DFT results

rev-vdW-DF2 predicts that CaSnCl4 [P4/nmm, #129] (1 GPa) has a direction-averaged hole mass m_h (harmonic mean) of 1.367 m_e.